rhombohedral TiCO3 in #167 was studied in r2SCAN+U+rVV10, where its density ρ equals 3.48 g/cc and its signed distance to the hull of all other phases (positive above) equals 376 meV per atom.

Within r2SCAN, C14 Laves phase TaFe2 is found to have a density ρ of 12.00 g/cc, a signed distance to the hull of all other phases (positive above) of -9 meV per atom, an E_coh per atom of 5.85 eV atom⁻¹ and a D(EF) of 0.84 per eV per atom.

triclinic Sc4CS5 in #2 was studied in r2SCAN, where its density ρ equals 2.95 g/cc, its signed distance to the hull of all other phases (positive above) equals 104 meV per atom and its E_coh per atom equals 5.72 eV atom⁻¹.

orthorhombic V3O4F2 in #31 was studied in r2SCAN+U, where its density ρ equals 4.46 g/cc and its signed distance to the hull of all other phases (positive above) equals 16 meV per atom.

orthorhombic FeGa2Sn in #20 was studied in r2SCAN, where its density ρ equals 7.20 g/cc, its signed distance to the hull of all other phases (positive above) equals 151 meV per atom, its E_coh per atom equals 3.33 eV atom⁻¹ and its D(EF) equals 0.32 per eV per atom.

Within r2SCAN+rVV10, triclinic GeSi2Te5 in #2 is found to have a density ρ of 4.80 g/cc, a signed distance to the hull of all other phases (positive above) of 29 meV per atom and an E_coh per atom of 3.33 eV atom⁻¹.

monoclinic Mg2Si3Te6S2 in #5 was studied in r2SCAN+rVV10, where its density ρ equals 3.65 g/cc, its signed distance to the hull of all other phases (positive above) equals 111 meV per atom and its E_coh per atom equals 3.47 eV atom⁻¹.

Within r2SCAN, HfVF6 in Fm-3m is found to have a density ρ of 4.25 g/cc, a signed distance to the hull of all other phases (positive above) of 0 meV per atom and an E_coh per atom of 5.73 eV atom⁻¹.

Within r2SCAN, tetragonal triniobium aluminide (Nb3Al) in #86 is found to have a density ρ of 7.10 g/cc, a signed distance to the hull of all other phases (positive above) of 172 meV per atom, an E_coh per atom of 5.81 eV atom⁻¹ and a D(EF) of 0.85 per eV per atom. As measured, Nb3Al (Pm-3n) has a density of 7.29 g/cm³.

Within r2SCAN+rVV10, tetragonal ordered BiSb1.5P1.5 in #123 is found to have a density ρ of 7.18 g/cc, a signed distance to the hull of all other phases (positive above) of 313 meV per atom, an E_coh per atom of 2.71 eV atom⁻¹ and a D(EF) of 0.41 per eV per atom.

orthorhombic Cs9(CN)2I7 in #71 was studied in r2SCAN, where its density ρ equals 3.50 g/cc, its signed distance to the hull of all other phases (positive above) equals 45 meV per atom and its E_coh per atom equals 3.33 eV atom⁻¹.

AgRuTaO5 in Pc was studied in r2SCAN, where its density ρ equals 8.20 g/cc, its signed distance to the hull of all other phases (positive above) equals 45 meV per atom, its E_coh per atom equals 5.71 eV atom⁻¹ and its D(EF) equals 0.08 per eV per atom.

Within r2SCAN+U, HoCr2O5 in P-1 is found to have a density ρ of 6.53 g/cc and a signed distance to the hull of all other phases (positive above) of 81 meV per atom.

Within r2SCAN, triclinic Ba2NiGe2P5 in #2 is found to have a density ρ of 4.45 g/cc, a signed distance to the hull of all other phases (positive above) of 80 meV per atom, an E_coh per atom of 3.99 eV atom⁻¹ and a D(EF) of 0.25 per eV per atom.

Zn3RuO5 in Pmma was studied in r2SCAN, where its density ρ equals 6.20 g/cc, its signed distance to the hull of all other phases (positive above) equals 54 meV per atom and its E_coh per atom equals 4.20 eV atom⁻¹.

rhombohedral SrAl3Ge2 in #166 was studied in r2SCAN, where its density ρ equals 3.84 g/cc, its signed distance to the hull of all other phases (positive above) equals 45 meV per atom, its E_coh per atom equals 3.75 eV atom⁻¹ and its D(EF) equals 0.12 per eV per atom.